| crystal | space group | functional | remark | average high-frequency dielectric constant | orientationally averaged refractive index in the long-wavelength limit |
|---|---|---|---|---|---|
| Hf3PtS8 | R-3m | PBE | doubtful | 9.301 | 3.050 |